Relaxed structures from a DFT study of Cr on Al's site at the threading edge (a-type) dislocation in AlN (P63mc)

They can include metastable forms and reference structures, such as a clean host or a free molecule. Learned potentials proposed many of the starting structures, and made any amorphous part.

The defect in the dipole's cell (Al339CrN340, charge +1, net moment 2 μB), relaxed in r2SCAN:
680
Lattice="26.4386 0 -0.0002 1.6211 26.9622 -0.0001 0 0 9.9566" pbc="T T T"
Al 21.104 19.154 0.003
Al 18.097 19.379 0.002
Cr 19.987 22.001 0.004
Al 16.828 22.186 0.003
Al 18.689 24.702 0.003
N 19.862 22.076 1.704
N 9 9.065 1.819
N 22.239 16.201 1.839
N 23.628 18.929 1.825
N 22.149 0.142 1.9
N 18.88 0.199 1.904
N 25.446 0.233 1.899
N 2.337 0.407 1.897
N 15.551 0.4 1.9
N 5.66 0.587 1.898
N 12.236 0.592 1.9
N 8.95 0.674 1.9
N 20.542 2.822 1.895
N 23.773 2.819 1.895
N 0.605 2.915 1.896
N 17.295 2.918 1.899
N 3.922 3.085 1.897
N 13.988 3.106 1.899
N 7.283 3.3 1.9
N 10.634 3.318 1.901
N 18.992 5.53 1.893
N 22.169 5.477 1.89
N 25.355 5.506 1.891
N 2.14 5.624 1.895
N 15.785 5.663 1.898
N 5.433 5.84 1.903
N 12.498 5.89 1.905
N 8.988 6.252 1.93
N 20.659 8.195 1.882
N 23.722 8.172 1.881
N 17.622 8.311 1.883
N 26.779 8.251 1.881
N 3.345 8.435 1.878
N 14.643 8.505 1.88
N 6.23 8.724 1.855
N 11.778 8.784 1.854
N 22.206 10.879 1.873
N 25.194 10.911 1.872
N 19.23 10.982 1.877
N 1.706 11.089 1.874
N 16.301 11.192 1.88
N 4.61 11.346 1.87
N 13.397 11.413 1.871
N 7.501 11.612 1.855
N 10.497 11.635 1.855
N 20.746 13.628 1.867
N 23.699 13.564 1.861
N 26.621 13.737 1.869
N 17.853 13.889 1.881
N 3.083 13.998 1.874
N 14.93 14.081 1.877
N 6.006 14.224 1.869
N 9 14.312 1.867
N 11.998 14.26 1.87
N 25.123 16.355 1.857
N 19.407 16.59 1.884
N 1.558 16.654 1.875
N 16.465 16.759 1.881
N 4.494 16.864 1.875
N 13.512 16.915 1.879
N 7.488 16.978 1.874
N 10.509 16.994 1.876
N 21.062 19.297 1.89
N 26.385 19.295 1.873
N 18.081 19.414 1.88
N 2.89 19.497 1.878
N 5.916 19.624 1.88
N 15.094 19.565 1.886
N 8.982 19.679 1.881
N 12.051 19.659 1.883
N 24.045 21.762 1.903
N 27.376 22.027 1.894
N 4.169 22.201 1.891
N 16.835 22.165 1.9
N 7.363 22.308 1.889
N 10.533 22.338 1.89
N 13.689 22.287 1.892
N 22.108 24.409 1.908
N 25.474 24.498 1.906
N 2.386 24.701 1.898
N 18.716 24.674 1.911
N 5.684 24.871 1.895
N 15.419 24.857 1.9
N 8.939 24.971 1.895
N 12.172 24.967 1.897
Al 18.905 2.022 2.476
Al 22.157 1.962 2.475
Al 25.427 2.038 2.475
Al 2.296 2.2 2.476
Al 15.602 2.204 2.477
Al 5.632 2.389 2.476
Al 12.274 2.402 2.476
Al 8.958 2.49 2.476
Al 20.569 4.628 2.476
Al 23.767 4.622 2.476
Al 0.552 4.71 2.477
Al 17.361 4.724 2.477
Al 3.824 4.873 2.48
Al 14.097 4.901 2.479
Al 7.173 5.087 2.503
Al 10.732 5.117 2.495
Al 19.103 7.33 2.48
Al 22.185 7.274 2.478
Al 25.276 7.302 2.478
Al 1.911 7.415 2.481
Al 16.056 7.46 2.482
Al 4.916 7.607 2.483
Al 13.077 7.656 2.483
Al 7.758 7.917 2.487
Al 10.27 7.958 2.493
Al 20.69 9.985 2.478
Al 23.711 9.96 2.476
Al 26.721 10.042 2.477
Al 17.703 10.109 2.479
Al 3.242 10.231 2.476
Al 14.769 10.308 2.477
Al 6.144 10.503 2.471
Al 11.871 10.556 2.473
Al 9.004 10.763 2.47
Al 22.208 12.653 2.474
Al 25.204 12.687 2.474
Al 19.233 12.766 2.478
Al 1.707 12.879 2.474
Al 16.327 12.994 2.477
Al 4.613 13.134 2.473
Al 13.408 13.198 2.475
Al 7.523 13.363 2.475
Al 10.486 13.383 2.476
Al 23.72 15.315 2.471
Al 20.731 15.39 2.477
Al 26.641 15.514 2.472
Al 17.873 15.691 2.478
Al 3.09 15.789 2.474
Al 14.939 15.869 2.478
Al 6.02 15.996 2.476
Al 11.988 16.031 2.478
Al 9.001 16.08 2.476
Al 22.243 17.911 2.454
Al 25.101 18.111 2.468
Al 1.487 18.445 2.476
Al 19.518 18.406 2.479
Al 16.536 18.54 2.483
Al 4.44 18.647 2.476
Al 13.542 18.696 2.478
Al 7.462 18.757 2.475
Al 10.509 18.773 2.476
Al 22.751 20.437 2.469
Al 25.856 21.025 2.463
Al 18.317 21.164 2.457
Al 2.619 21.265 2.469
Al 15.213 21.347 2.478
Al 5.798 21.404 2.472
Al 12.091 21.443 2.476
Al 8.954 21.462 2.474
Al 23.848 23.573 2.476
Al 20.351 23.789 2.453
Al 27.216 23.807 2.473
Al 4.079 23.984 2.473
Al 17.002 23.953 2.48
Al 7.332 24.096 2.474
Al 10.549 24.129 2.475
Al 13.76 24.078 2.476
Al 22.134 26.271 2.475
Al 25.442 26.315 2.474
Al 2.334 26.493 2.475
Al 18.787 26.48 2.476
Al 5.654 26.665 2.474
Al 15.469 26.658 2.476
Al 8.939 26.771 2.474
Al 12.193 26.769 2.475
N 7.726 7.833 4.341
N 10.299 7.857 4.343
N 9.008 10.733 4.327
N 23.728 15.292 4.343
N 22.236 17.858 4.312
N 25.086 18.101 4.336
N 18.902 2.035 4.387
N 22.154 1.974 4.386
N 25.427 2.06 4.385
N 2.297 2.229 4.386
N 15.604 2.223 4.387
N 5.638 2.416 4.39
N 12.275 2.422 4.391
N 8.961 2.511 4.391
N 20.57 4.636 4.38
N 23.766 4.632 4.38
N 0.549 4.727 4.38
N 17.365 4.733 4.383
N 3.821 4.895 4.385
N 14.105 4.917 4.386
N 7.197 5.123 4.393
N 10.728 5.141 4.393
N 19.108 7.325 4.372
N 22.185 7.273 4.371
N 25.272 7.302 4.37
N 1.898 7.409 4.368
N 16.072 7.447 4.37
N 4.887 7.584 4.362
N 13.111 7.626 4.363
N 20.687 9.975 4.366
N 23.711 9.953 4.364
N 26.727 10.03 4.363
N 17.697 10.091 4.367
N 3.249 10.213 4.363
N 14.766 10.285 4.367
N 6.151 10.475 4.353
N 11.869 10.526 4.353
N 22.205 12.64 4.359
N 19.217 12.745 4.363
N 25.216 12.671 4.357
N 1.723 12.86 4.361
N 16.314 12.972 4.368
N 4.629 13.113 4.361
N 13.398 13.178 4.363
N 7.534 13.343 4.351
N 10.482 13.364 4.351
N 20.711 15.362 4.353
N 26.651 15.5 4.356
N 17.861 15.67 4.37
N 3.102 15.77 4.363
N 14.934 15.857 4.369
N 6.029 15.983 4.361
N 11.984 16.02 4.363
N 9.003 16.07 4.36
N 1.476 18.429 4.365
N 19.507 18.371 4.37
N 16.555 18.544 4.377
N 4.436 18.639 4.369
N 13.55 18.692 4.373
N 7.463 18.754 4.369
N 10.512 18.77 4.37
N 22.643 20.535 4.385
N 25.811 21.038 4.394
N 18.417 21.196 4.36
N 2.6 21.274 4.385
N 5.792 21.413 4.38
N 12.104 21.449 4.381
N 15.247 21.352 4.385
N 8.956 21.47 4.378
N 23.825 23.597 4.401
N 20.357 23.722 4.361
N 27.204 23.83 4.39
N 4.075 24.007 4.385
N 17.023 23.962 4.395
N 7.334 24.115 4.383
N 10.555 24.143 4.384
N 13.772 24.09 4.388
N 22.123 26.269 4.395
N 25.437 26.337 4.391
N 2.333 26.522 4.387
N 18.794 26.491 4.388
N 5.657 26.692 4.387
N 15.475 26.676 4.39
N 8.944 26.792 4.387
N 12.198 26.787 4.388
Al 5.423 5.851 4.94
Al 12.511 5.899 4.937
Al 8.991 6.311 4.861
Al 9.003 9.006 4.941
Al 18.879 0.238 4.967
Al 22.157 0.173 4.964
Al 25.455 0.267 4.964
Al 2.342 0.44 4.964
Al 15.543 0.436 4.968
Al 5.662 0.614 4.963
Al 12.23 0.619 4.964
Al 8.949 0.696 4.962
Al 20.544 2.847 4.963
Al 23.779 2.843 4.962
Al 0.609 2.943 4.961
Al 17.293 2.946 4.962
Al 3.923 3.115 4.96
Al 13.986 3.134 4.96
Al 7.283 3.331 4.954
Al 10.632 3.344 4.954
Al 18.997 5.542 4.961
Al 22.172 5.489 4.962
Al 25.354 5.52 4.96
Al 2.133 5.638 4.956
Al 15.794 5.674 4.956
Al 20.66 8.192 4.964
Al 23.723 8.171 4.964
Al 26.778 8.247 4.963
Al 17.624 8.302 4.965
Al 3.341 8.422 4.963
Al 14.649 8.487 4.964
Al 6.234 8.692 4.954
Al 11.773 8.745 4.955
Al 22.205 10.866 4.966
Al 25.203 10.899 4.965
Al 19.221 10.964 4.967
Al 1.718 11.071 4.963
Al 16.291 11.167 4.965
Al 4.625 11.323 4.961
Al 13.385 11.387 4.963
Al 7.515 11.583 4.959
Al 10.487 11.605 4.96
Al 23.707 13.542 4.966
Al 20.735 13.601 4.968
Al 26.637 13.719 4.963
Al 17.837 13.857 4.965
Al 3.102 13.974 4.962
Al 14.915 14.056 4.967
Al 6.023 14.202 4.963
Al 11.984 14.238 4.965
Al 9.001 14.295 4.962
Al 22.24 16.165 4.961
Al 25.127 16.337 4.962
Al 19.397 16.538 4.967
Al 1.569 16.63 4.964
Al 16.458 16.734 4.972
Al 4.503 16.846 4.966
Al 13.501 16.896 4.97
Al 7.491 16.966 4.966
Al 10.504 16.982 4.967
Al 23.583 18.911 4.958
Al 21.1 19.126 4.993
Al 26.359 19.268 4.971
Al 18.107 19.391 4.985
Al 2.877 19.482 4.971
Al 5.911 19.619 4.969
Al 15.095 19.551 4.977
Al 8.979 19.676 4.968
Al 12.049 19.652 4.97
Al 24.038 21.77 4.969
Al 27.367 22.039 4.969
Al 4.165 22.214 4.968
Al 16.843 22.175 4.978
Al 7.361 22.319 4.967
Al 10.532 22.346 4.968
Al 13.691 22.294 4.973
Al 22.135 24.445 4.967
Al 25.487 24.532 4.967
Al 2.39 24.73 4.967
Al 18.698 24.721 4.973
Al 5.686 24.895 4.966
Al 15.41 24.883 4.973
Al 8.94 24.989 4.965
Al 12.168 24.985 4.967
Al 19.878 22.099 5.102
N 6.23 8.724 6.834
N 11.778 8.784 6.832
N 9 9.065 6.797
N 4.61 11.346 6.848
N 13.397 11.413 6.849
N 7.501 11.612 6.834
N 10.496 11.635 6.834
N 20.746 13.626 6.846
N 23.7 13.561 6.84
N 26.621 13.738 6.847
N 6.006 14.224 6.847
N 9 14.312 6.845
N 11.998 14.26 6.849
N 22.243 16.193 6.817
N 25.122 16.358 6.836
N 23.625 18.945 6.815
N 22.148 0.143 6.88
N 18.88 0.204 6.883
N 25.446 0.233 6.878
N 2.336 0.406 6.875
N 15.553 0.4 6.88
N 5.66 0.587 6.876
N 12.237 0.591 6.879
N 8.951 0.674 6.878
N 20.542 2.824 6.874
N 23.773 2.819 6.873
N 0.605 2.914 6.874
N 17.295 2.919 6.877
N 3.922 3.085 6.875
N 13.988 3.106 6.877
N 7.283 3.3 6.878
N 10.634 3.318 6.879
N 18.992 5.531 6.871
N 22.169 5.477 6.868
N 25.355 5.506 6.869
N 2.14 5.623 6.873
N 15.785 5.663 6.876
N 5.433 5.84 6.881
N 12.498 5.89 6.883
N 8.988 6.252 6.909
N 20.659 8.195 6.861
N 23.722 8.172 6.859
N 17.622 8.311 6.862
N 26.779 8.251 6.859
N 3.345 8.435 6.856
N 14.642 8.505 6.858
N 22.206 10.878 6.851
N 25.195 10.911 6.85
N 19.23 10.982 6.855
N 1.706 11.089 6.852
N 16.301 11.191 6.858
N 17.852 13.887 6.86
N 3.083 13.998 6.852
N 14.93 14.082 6.855
N 19.402 16.58 6.863
N 1.558 16.654 6.853
N 16.466 16.761 6.86
N 4.494 16.864 6.853
N 13.512 16.916 6.857
N 7.488 16.978 6.852
N 10.509 16.994 6.854
N 21.068 19.232 6.861
N 26.386 19.296 6.85
N 18.091 19.423 6.863
N 2.89 19.497 6.856
N 5.916 19.624 6.858
N 15.096 19.566 6.865
N 8.983 19.679 6.86
N 12.052 19.658 6.862
N 24.034 21.763 6.887
N 19.994 21.999 6.888
N 27.371 22.025 6.874
N 4.168 22.201 6.869
N 16.859 22.156 6.873
N 7.363 22.308 6.868
N 10.535 22.337 6.868
N 13.696 22.285 6.872
N 22.106 24.413 6.889
N 25.472 24.498 6.885
N 2.385 24.701 6.876
N 18.726 24.678 6.88
N 5.684 24.871 6.873
N 15.423 24.855 6.879
N 8.94 24.971 6.873
N 12.174 24.966 6.875
Al 6.144 10.503 7.45
Al 9.004 10.763 7.449
Al 23.723 15.312 7.449
Al 22.252 17.901 7.437
Al 25.098 18.117 7.444
Al 22.675 20.457 7.421
Al 25.841 21.024 7.438
Al 18.401 21.19 7.432
Al 2.616 21.265 7.447
Al 23.837 23.575 7.447
Al 20.35 23.72 7.43
Al 17.016 23.947 7.449
Al 22.128 26.264 7.447
Al 18.905 2.023 7.454
Al 22.156 1.962 7.452
Al 25.427 2.038 7.453
Al 2.296 2.2 7.454
Al 15.603 2.204 7.455
Al 5.632 2.389 7.454
Al 12.275 2.401 7.454
Al 8.958 2.49 7.454
Al 20.569 4.628 7.455
Al 23.767 4.622 7.454
Al 0.552 4.71 7.455
Al 17.361 4.724 7.455
Al 3.824 4.873 7.458
Al 14.097 4.901 7.457
Al 7.173 5.086 7.481
Al 10.732 5.117 7.473
Al 19.103 7.33 7.458
Al 22.185 7.274 7.456
Al 25.276 7.302 7.456
Al 1.911 7.415 7.459
Al 16.056 7.46 7.46
Al 4.916 7.607 7.462
Al 13.076 7.656 7.461
Al 7.758 7.917 7.465
Al 10.27 7.958 7.471
Al 20.69 9.985 7.456
Al 23.711 9.96 7.455
Al 26.722 10.042 7.455
Al 17.703 10.109 7.458
Al 3.242 10.231 7.454
Al 14.768 10.307 7.455
Al 11.871 10.556 7.451
Al 22.209 12.652 7.453
Al 25.205 12.686 7.452
Al 19.233 12.766 7.457
Al 1.707 12.879 7.452
Al 16.326 12.993 7.455
Al 4.613 13.134 7.451
Al 13.408 13.199 7.453
Al 7.523 13.363 7.453
Al 10.486 13.383 7.454
Al 20.731 15.388 7.454
Al 26.641 15.516 7.45
Al 17.871 15.688 7.457
Al 3.09 15.789 7.452
Al 14.94 15.871 7.456
Al 6.02 15.996 7.454
Al 11.988 16.032 7.456
Al 9.001 16.08 7.455
Al 1.486 18.446 7.454
Al 19.519 18.397 7.454
Al 16.545 18.549 7.456
Al 4.44 18.647 7.454
Al 13.544 18.697 7.457
Al 7.463 18.757 7.454
Al 10.509 18.773 7.455
Al 15.231 21.348 7.454
Al 5.798 21.404 7.45
Al 12.095 21.443 7.454
Al 8.955 21.462 7.452
Al 27.213 23.806 7.45
Al 4.079 23.984 7.451
Al 7.333 24.096 7.452
Al 10.55 24.128 7.453
Al 13.763 24.077 7.454
Al 25.44 26.314 7.451
Al 2.333 26.492 7.453
Al 18.792 26.472 7.456
Al 5.654 26.664 7.452
Al 15.472 26.656 7.454
Al 8.939 26.771 7.452
Al 12.194 26.769 7.453
N 19.108 7.325 9.35
N 22.185 7.273 9.349
N 25.272 7.302 9.348
N 1.898 7.409 9.346
N 16.072 7.447 9.348
N 4.887 7.584 9.34
N 13.111 7.626 9.341
N 7.726 7.833 9.32
N 10.299 7.857 9.321
N 20.687 9.975 9.344
N 23.711 9.953 9.343
N 26.727 10.03 9.342
N 17.697 10.091 9.346
N 3.249 10.213 9.341
N 14.766 10.285 9.345
N 6.151 10.475 9.331
N 11.869 10.525 9.331
N 9.008 10.733 9.306
N 22.205 12.641 9.337
N 19.217 12.746 9.342
N 25.216 12.672 9.336
N 1.723 12.86 9.34
N 16.315 12.972 9.347
N 4.629 13.113 9.339
N 13.398 13.178 9.341
N 7.534 13.343 9.329
N 10.482 13.364 9.329
N 23.727 15.293 9.322
N 20.711 15.363 9.331
N 26.651 15.5 9.334
N 17.863 15.671 9.35
N 3.102 15.77 9.342
N 14.933 15.856 9.347
N 6.029 15.983 9.339
N 11.984 16.019 9.342
N 9.003 16.07 9.339
N 22.231 17.862 9.299
N 25.087 18.101 9.313
N 1.475 18.429 9.344
N 4.436 18.639 9.347
N 7.462 18.754 9.347
N 10.511 18.77 9.349
N 18.901 2.032 9.367
N 22.154 1.975 9.364
N 25.427 2.061 9.363
N 2.297 2.229 9.364
N 15.604 2.222 9.366
N 5.638 2.416 9.368
N 12.275 2.423 9.37
N 8.96 2.511 9.369
N 20.57 4.635 9.359
N 23.766 4.633 9.358
N 0.549 4.727 9.359
N 17.365 4.733 9.361
N 3.821 4.895 9.363
N 14.105 4.916 9.365
N 7.197 5.123 9.371
N 10.728 5.141 9.371
N 19.509 18.377 9.352
N 16.549 18.542 9.353
N 13.548 18.692 9.352
N 22.624 20.543 9.358
N 25.807 21.036 9.372
N 18.37 21.203 9.363
N 2.6 21.273 9.363
N 5.792 21.413 9.358
N 12.101 21.449 9.358
N 15.24 21.354 9.363
N 8.955 21.47 9.356
N 23.828 23.598 9.379
N 20.347 23.752 9.375
N 27.204 23.83 9.368
N 4.075 24.007 9.364
N 17.016 23.965 9.37
N 7.334 24.115 9.362
N 10.554 24.143 9.362
N 13.769 24.091 9.366
N 22.123 26.27 9.372
N 25.438 26.337 9.369
N 2.333 26.522 9.365
N 18.791 26.481 9.372
N 5.657 26.692 9.365
N 15.473 26.677 9.368
N 8.943 26.792 9.365
N 12.197 26.788 9.366
Al 8.991 6.312 9.839
Al 18.875 0.233 9.943
Al 22.159 0.176 9.94
Al 25.456 0.267 9.941
Al 2.342 0.44 9.942
Al 15.543 0.434 9.943
Al 5.662 0.614 9.941
Al 12.229 0.619 9.942
Al 8.949 0.696 9.94
Al 20.543 2.846 9.941
Al 23.779 2.844 9.94
Al 0.609 2.943 9.94
Al 17.293 2.946 9.94
Al 3.923 3.115 9.938
Al 13.986 3.134 9.938
Al 7.283 3.331 9.932
Al 10.632 3.344 9.932
Al 18.996 5.542 9.939
Al 22.171 5.489 9.94
Al 25.354 5.52 9.938
Al 2.133 5.638 9.934
Al 15.795 5.674 9.934
Al 5.423 5.851 9.918
Al 12.511 5.898 9.916
Al 20.66 8.192 9.943
Al 23.723 8.171 9.942
Al 26.778 8.247 9.942
Al 17.624 8.302 9.943
Al 3.341 8.422 9.941
Al 14.649 8.487 9.942
Al 6.234 8.692 9.933
Al 11.773 8.745 9.933
Al 9.003 9.006 9.919
Al 22.205 10.867 9.944
Al 25.203 10.899 9.943
Al 19.221 10.964 9.945
Al 1.718 11.071 9.942
Al 16.291 11.167 9.943
Al 4.625 11.323 9.939
Al 13.385 11.387 9.941
Al 7.515 11.583 9.937
Al 10.487 11.605 9.938
Al 23.707 13.543 9.944
Al 20.735 13.602 9.946
Al 26.637 13.719 9.941
Al 17.838 13.858 9.944
Al 3.102 13.974 9.94
Al 14.915 14.056 9.945
Al 6.022 14.202 9.941
Al 11.984 14.238 9.943
Al 9.001 14.295 9.94
Al 22.24 16.167 9.94
Al 25.127 16.337 9.94
Al 19.399 16.541 9.944
Al 1.569 16.629 9.942
Al 16.456 16.733 9.949
Al 4.503 16.846 9.944
Al 13.501 16.896 9.948
Al 7.491 16.966 9.944
Al 10.504 16.982 9.945
Al 23.584 18.914 9.922
Al 26.358 19.267 9.948
Al 2.877 19.482 9.949
Al 5.911 19.619 9.947
Al 8.979 19.676 9.946
Al 12.048 19.652 9.948
Al 24.036 21.768 9.936
Al 27.366 22.038 9.944
Al 4.165 22.214 9.945
Al 7.361 22.319 9.945
Al 10.531 22.346 9.946
Al 13.686 22.294 9.948
Al 22.161 24.457 9.945
Al 25.49 24.532 9.944
Al 2.391 24.73 9.945
Al 5.686 24.895 9.944
Al 15.407 24.885 9.947
Al 8.939 24.99 9.943
Al 12.167 24.986 9.945
Al 15.092 19.554 9.952
